DFT results

With HSE12, we obtain for the (101) surface of VRu3Ge2 (P4/mmm) (8.5 Å film) a net magnetic moment μ of 0.10 μB/atom. Calculations on a neutral Al-site vacancy (VAl) in antiperovskite Sm3AlC (supercell size: 40 atoms) with HISS (remark: doubtful) yield a cell spin magnetic moment of 122.8 μB. Calculations on the neutral H interstitial (H_i) in FeCoNi4 (No. 25) (36-atom cell, μ_i = μ_i(pure element)) with MACE-MPA-0 (machine-learned potential) yield an E_form of 0.08 eV. Calculations on a Hf-on-Sc substitution (HfSc) (next to 2 As, 3 P and 1 Sb) in Sc6P3As2Sb (No. 2) (1 out of 18) with PET-OMat-S (machine-learned potential) yield an energy of substitution of 0.35 eV. Calculations on ZrVCu2Ga4 (No. 99) with r2SCAN+D3(BJ)-ATM (remark: doubtful: the cells may be in different spin or electronic states, so their differences needn't come from the stated change) yield an electronic density of states near the Fermi level (within about 0.4 eV) of 0.512 states/eV per atom. Calculations on BeCu2Br4 (No. 121) with GGA-PBEsol yield a calculated widest gap in the density of states around E_F of 1.859 eV and a calculated electronic gap between occupied and empty levels of 1.859 eV. With PBEsol+SOC, we obtain for bcc Fe(110) surface (slab thickness = 5.9 Å) a vacuum work function of 5.03 eV. Experiment gives the (110) surface of Fe (Im-3m) a work function of 5 eV (single crystal, (110) face). Calculations on Ca2LaZn2Ga2 (R-3m) with r²SCAN yield a volume of 26.1 Å3/atom. Calculations on Pd2Ni(001) surface (No. 139) (slab thickness = 21.8 Å) with r²SCAN yield an electronic density of states near the Fermi level (within about 0.2 eV) of 0.980 states/eV per atom, a spin polarization near E_F of -70.75 % and a maximum spin magnetic moment on a single atom of 1.046 μB. Calculations on Mo substituting for P in Ag3PS4 (Pmn21) (1 in 4) with AM05 yield a cell spin magnetic moment of 0.997 μB and a maximum spin magnetic moment on a single atom of 0.644 μB. With HSE, we obtain for the (001) surface of CdAs2 (P41212) (15.4 Å film) an ionization potential of 4.93 eV. Calculations on Zr4NiGe(100) surface (No. 97) (slab thickness = 6.5 Å) with LDA (remark: doubtful: it includes the strain energy of another functional's geometry) yield a surface energy σ of 2.25 J/m². Calculations on a neutral B interstitial in Ta2CrPd9 (P4/mmm) (24-atom cell) with GGA-PBEsol yield an electronic density of states near the Fermi level (within about 0.4 eV) of 0.704 states/eV per atom, a spin polarization near E_F of 10.27 % and a cell spin magnetic moment of 8.339 μB. Calculations on Rb2CaZn2Se4 (C2/m) with BEEF-vdW (remark: doubtful: it includes the strain energy of another functional's geometry) yield a formation enthalpy of -1.22 eV per atom. With WC, we obtain for CuGa5 (I4/mcm) (remark: doubtful) an electronic density of states near the Fermi level (within about 0.4 eV) of 0.334 states/eV per atom. With HSE, we obtain for a neutral P vacancy (site 7 of 7) in GaAl7P7As (Cm) (32-atom cell) a calculated widest gap in the density of states around E_F of 0.846 eV and a calculated electronic gap between occupied and empty levels of 0.000 eV.